DFT results

an isolated pair of neutral K and La atoms (lowest electronic state found, relative to the separate atoms) was studied in scalar-relativistic MP2 (remark: not checked against measurements), where its interaction energy at a separation of 2.8 Å equals 0.562 eV and its interaction energy at a separation of 3 Å equals 0.280 eV.
the reaction Mo(NH2)I2* → Mo(NH)I2* + H* on Mo/N-terminated β-Mo2N(001) was studied in RPBE//rev-vdW-DF2 (remark: this method puts whole depositions too far uphill; the program warned about an electronic state), where its ΔE of reaction with adsorbates at infinite separation equals 0.02 eV.
gaseous [In(OSiMe3)3]2 was studied in PBE0-D3(BJ), where its magnitude of the dipole moment equals 0.03 D, its highest occupied molecular orbital (HOMO) energy equals -7.63 eV, its computed ΔE_HOMO-LUMO equals 6.11 eV, its ZPE equals 1816.1 kJ/mol, its standard molar entropy S°_m(298 K) equals 1312 J/(mol K) and its harmonic frequency of the strongest IR band equals 870 1/cm.
Within GGA-PBEsol, interstitial Mn in 4H-SiC [P63mc] (4H polytype, charge +1) is found to have a nearest-neighbor Mn–Si distance (3 Si atoms) of 2.11 angstrom, a Mn–Si bond-stretching force constant (3 nearest Si neighbours) of 13.4 eV/Å², a nearest-neighbor Mn–C distance (3 C atoms) of 2.14 angstrom, a Mn–C bond-stretching force constant (3 nearest C neighbours) of 7.4 eV/Å², a Mn–C distance (4th to 6th nearest C atoms) of 2.21 angstrom and a k_stretch(Mn–C) for the 4th–6th nearest C of 4.1 eV/Å².
Within r2SCAN ΔSCF on HSE06 geometries, an O atom (bonded to 1 Si at 1.61 Å and 2 Hf at 2.11 to 2.26 Å; 0.4 Å into the amorphous SiO2 from the SiO2/HfO2 interface nearest the channel's lower face) in a stack of HfO2/SiO2 bilayer on (001)-oriented Si0.75Ge0.25 epitaxially strained to the Si lattice (remark: atoms' shifts narrowly missed their lab check; one small model of the interface; the alloy is an ordered stand-in) is found to have an O 1s core-level shift relative to the mean binding energy inside the amorphous SiO2 on the channel's top face of -0.38 eV.
Within ωB97M-V//ωB97X-D3(BJ), the gas-phase ion-pair formation e⁻ + Hacnac → CH3NHC(CH2)CHC(O)CH3⁺ (rearranged) + H⁻ + e⁻ (parent molecule: 4-methylamino-3-penten-2-one) (remark: not checked against measurements) is found to have a thermodynamic threshold (T = 0 K) of 9.96 eV.
the gas-phase dissociation SiH2(PH3)⁺ → SiH(PH3)⁺ + H was studied in ωB97M-V//ωB97X-D3(BJ) (remark: not checked against measurements), where its E_diss at 0 K equals 2.52 eV.
Within PBEsol + Boltzmann transport with electron-phonon scattering, B32 LiZn (remark: the same calculation in r2SCAN missed its lab check) is found to have an electron-phonon resistivity ρe-ph at T = 295 K of 7.07 uOhm cm and an electron mean free path at 295 K, ρλ/ρph of 11.8 nm.
Rh incorporated on the Ga sublattice (RhGa) in monoclinic gallia (global-minimum configuration found for each charge state) was studied in DD-r2SCAN (remark: the supercell may bias an open shell's anisotropy; not checked against measurements), where its dE_f/dε_∥ ((001) biaxial strain, tension positive, charge state +2, EF = E_VBM) equals -8 meV/% and its slope of defect formation energy vs. tensile strain, uniaxial stress along [100], charge +2, Fermi level at the valence band edge equals 19 meV/%.
Within dielectric-dependent range-separated hybrid r2SCAN, F_S point defect in suspended monolayer 1T-SnS2 is found to have a q at EF = E_VBM + Eg/2 of 1 e, a highest accessible stable charge state q of 1 e and a smallest stable q (signed) of -1 e.
Al on Hf's site in a stack of amorphous HfO2 and amorphous SiO2 between TiN(001) electrodes with 1.7 more O per nm² (site 2.4 Å from the electrode's outer plane (interface 1, amorphous HfO2), 1 N + 6 O neighbours, 8.6×10¹³ /cm²) was studied in LAK (remark: one site in one model), where its Bader charge transfer from defect to electrode, in electrons gained by the electrode equals -0.39 and its atoms-in-molecules (AIM) net charge on the aluminum atom equals 2.59 e.
Within ωB97M-V//ωB97X-D3(BJ), the gas-phase electron-impact dissociative ionization SiF2(NH3) + e⁻ → F⁺ + SiF(NH3) + 2e⁻ (remark: not checked against measurements) is found to have a thermodynamic threshold (T = 0 K) of 23.98 eV.